formula & space group & case & method & remark & surface energy [J/m2] \\
\hline
Ga2BP3 (11-20) & P3m1 & 5.4 Å thick film & r2SCAN+D3(BJ)-ATM & - & 0.98 \\
LiTl (110) & Pm-3m & 21.7 Å thick film & HISS & doubtful: it includes the strain energy of another functional's geometry & 0.58 \\
SrAgAl2Si (010) & Imm2 & 10.9 Å thick film & PBEsol & - & 1.00 \\
InAl2AsSb2 (010) & Imm2 & 12.9 Å thick film & PET-OMat-S (machine-learned potential) & - & 0.51 \\
Nb3Au2 & I4/mmm & (110) surface, 7.2 Å film & HSE06 & doubtful: it includes the strain energy of another functional's geometry & 1.89 \\
Ti4Mo3 (10-11) & R-3m & 11.3 Å thick film & r²SCAN & - & 2.33 \\
Ir3Ga2Al (101) & P4/mmm & 8.6 Å thick film & PBEsol & - & 2.32 \\
MgPd2 & Pnma & (001) surface, 12.2 Å film & HSE06 & doubtful: it includes the strain energy of another functional's geometry & 1.44 \\
CaNi2SiAs (100) & I4mm & 7.9 Å thick film & PBEsol & - & 1.36 \\
In5Sn6 (110) & C2/m & 10.8 Å thick film & SOGGA & doubtful: it includes the strain energy of another functional's geometry & 0.47 \\
PtZnIn (110) & F-43m & 6.5 Å thick film & HSE06 & doubtful: it includes the strain energy of another functional's geometry & 0.96 \\
Ti4NbRu5 & P4/mmm & (110) surface, 6.5 Å film & HSE06 & doubtful: it includes the strain energy of another functional's geometry & 2.86 \\
ordered W0.5Mo0.5Ge2 (110) & P4/mmm & 11.7 Å thick film & HSE06 & doubtful: it includes the strain energy of another functional's geometry & 2.08 \\
ScZrP2 (11-20) & R-3m & 5.5 Å thick film & HSE06 & doubtful: it includes the strain energy of another functional's geometry & 1.72 \\
Rb2TiF5 (010) & Immm & 15.8 Å thick film & PBEsol & - & 0.45 \\
BaMgCu & P4/nmm & (100) surface, 10.8 Å film & PBEsol & - & 0.66 \\